Simulation summary

cubic TiN (Fm3̄m), in biaxial tension in (100), equal strains in the plane, free along its normal / r²SCAN / εzz at εxx = εyy = 0.8% -0.3 % / εzz at εxx = εyy = 2% -0.8 % / εzz at εxx = εyy = 4% -1.6 %
cubic RuAl (Pm3̄m), in biaxial tension in (100), equal strains in the plane, free along its normal / r²SCAN (remark: run without spin, though a magnetic state lies lower at the highest stress; past the first instability in r2SCAN) / εzz at εxx = εyy = 12% -7.4 % / εzz at εxx = εyy = 14% -8.5 % / εzz at εxx = εyy = 16% -9.5 % / εzz at εxx = εyy = 18% -11.1 %